Formula  Case  Theory  Remark  Result
a-InGaZnO (In:Ga:Zn = 2:1:1)  O atom (neighbours Ga at 1.88 Å (which has 4 O), In at 2.12 Å (5 O), In at 2.24 Å (6 O), In at 2.65 Å (6 O)), quenched, defect-free, sample ID 6, 1 eV broadening applied, energy calibrant: measured ZnO peak  r2SCAN with a full core hole  not checked against measurements; a learned potential made the glass  O K-edge XAS peak cross-section (1st of 4 peaks) 1.07 Mb; σ$_{peak}$ (O K-edge, 2nd of 4 peaks) 0.96 Mb; σ$_{peak}$ (O K-edge XAS, peak 3 of 4) 0.35 Mb; O K-edge absorption cross section at the 4th of 4 peaks 0.41 Mb
amorphous In-Ga-Zn oxide (In:Ga:Zn = 1:1:2)  O atom (neighbours Ga at 1.84 Å (which has 4 O), Ga at 1.85 Å (4 O), Zn at 2.01 Å (4 O)), defect-free, quenched sample 7, 1 eV broadening, energy scale calibrated to ZnO's measured peak  LAK with a full core hole on r2SCAN geometries  not checked against measurements; a learned potential made the glass  O K-edge XAS peak cross-section (1st of 4 peaks) 1.10 Mb; σ$_{peak}$ (O K-edge, 2nd of 4 peaks) 0.96 Mb; σ$_{peak}$ (O K-edge XAS, peak 3 of 4) 0.41 Mb; O K-edge absorption cross section at the 4th of 4 peaks 0.41 Mb
amorphous indium-zinc oxide (2:1 In:Zn)  O atom (neighbours Zn at 2.04 Å (which has 5 O), In at 2.08 Å (5 O), In at 2.14 Å (6 O), Zn at 2.22 Å (5 O)), quenched, defect-free, sample ID 1, 1 eV broadening applied, energy calibrant: measured ZnO peak  r2SCAN with a full core hole  not checked against measurements; a learned potential made the glass  O K-edge XAS peak cross-section (1st of 5 peaks) 0.70 Mb; σ$_{peak}$ (O K-edge, 2nd of 5 peaks) 0.88 Mb; σ$_{peak}$ (O K-edge XAS, peak 3 of 5) 0.69 Mb; O K-edge absorption cross section at the 4th of 5 peaks 0.58 Mb; O K-edge absorption cross section at the 5th of 5 peaks 0.42 Mb
a-InGaZnO (In:Ga:Zn = 2:3:1)  O atom (of a hydroxyl; neighbours Ga at 1.96 Å (which has 5 O), Ga at 2.09 Å (5 O), In at 2.19 Å (6 O); H at 0.989 Å; 0.99 Å from the defect) at interstitial H (charge +1; as a hydroxyl; nearest metals Ga at 2.6 Å, Ga at 2.6 Å, In at 2.7 Å, Zn at 2.8 Å and Ga at 2.8 Å), broadened by 1 eV, energy scale aligned to the experimental peak of ZnO  r2SCAN with a full core hole  not checked against measurements; a learned potential made the glass; includes a lasting rearrangement of the glass  O K-edge XAS peak cross-section (1st of 3 peaks) 1.01 Mb; σ$_{peak}$ (O K-edge, 2nd of 3 peaks) 0.99 Mb; σ$_{peak}$ (O K-edge XAS, peak 3 of 3) 1.14 Mb